| crystal | case | theory | remark | IR intensity per cell from the dynamic dipole normal to the surface [km/mol] |
|---|---|---|---|---|
| hydroxylated α-cristobalite SiO2(101) (single silanols, 4.9 OH/nm²) | band of the O-H stretch of OH bonded to Hf (one mode per cell) at the reacting site after the step Hf-O-H* + GaMe3 → Hf-O-GaMe2* + CH4 (earlier: HfCl4 binds at O-H and loses Cl as HCl, then H2O replaces the grafted group's Cl with OH, releasing HCl (three times)), 1.6 nm² surface cell | rev-vdW-DF2 | not checked against measurements; the product may have lower forms | 5.3 |